Simulation summary

Calculations on Y on Al's site next to Zr on Al's site in alpha-Al2O3 (space group R-3c) (charge 0, spin 1/2, about C3 symmetry, nucleus: Al with 6 O at 1.84 to 2.01 Å, 3.52 Å from the atom with the most spin, mean of 3 alike) with hybrid DFT (HSE06) (remark: the isotropic part lacks core polarization) yield a principal ²⁷Al hyperfine coupling of smallest magnitude of 3.00 MHz, an intermediate-magnitude principal component of A(²⁷Al) of 3.13 MHz and a largest-magnitude principal value of the ²⁷Al hyperfine tensor of 4.75 MHz. Calculations on the complex formed by a Li substitutional on Al and a B substitutional on Al (LiAl–BAl) in w-AlN (charge 0, spin 1, about C1 symmetry, nucleus: Al with 4 N at 1.87 to 1.91 Å, 3.03 Å from the atom with the most spin) with hybrid DFT (HSE06) (remark: the isotropic part lacks core polarization) yield a principal ²⁷Al hyperfine coupling of smallest magnitude of -13.0 MHz, an intermediate-magnitude principal component of A(²⁷Al) of -14.5 MHz and a largest-magnitude principal value of the ²⁷Al hyperfine tensor of -14.8 MHz. With hybrid DFT (HSE06), we obtain for Al on La's site next to N on O's site in hexagonal La2O3 (space group P-3m1) (charge +2, spin 1/2, on the O site with 4 La at a mean 2.39 Å, about C1 symmetry, nucleus: Al with 3 O at 1.78 Å and 1 N at 1.94 Å, part of the defect, 1.94 Å from the atom with the most spin) (remark: the isotropic part lacks core polarization) a principal ²⁷Al hyperfine coupling of smallest magnitude of -22.5 MHz, an intermediate-magnitude principal component of A(²⁷Al) of -26.7 MHz and a largest-magnitude principal value of the ²⁷Al hyperfine tensor of -27.0 MHz.